Simulation summary

According to r²SCAN, Sc6C2NS3 (C2/m) has a volume per atom of 14.9 A^3/atom.